Calculated properties

r²SCAN predicts that a Zn atom (bonded to 5 O at 1.95 to 2.09 Å) in In-Ga-Zn oxide (amorphous, 2:1:2 metal atomic ratio) (quenched sample no. 5, free of defects) (remark: such values missed their lab check; a learned potential made the glass) has a ⁶⁷Zn quadrupolar coupling constant C_Q of -6.1 MHz and an EFG asymmetry parameter η of 0.43.
DD-r2SCAN gives a complex of nitrogen in an interstitial position and nitrogen on the carbon site in 4H-SiC (space group P6$_3$mc, #186) (at a cubic (k) C lattice site, total spin moment 0 μB in the +2 charge state and 1 μB in the +1 charge state) (remark: the pair isn't bound at some charges; such values missed their lab check) an emission linewidth at 0 K for electron capture by the +2 charge state of 0.48 eV.